Calculated properties

1. PtSSe, atomically thin sheet: GGA-PBE E_f -0.4 eV per atom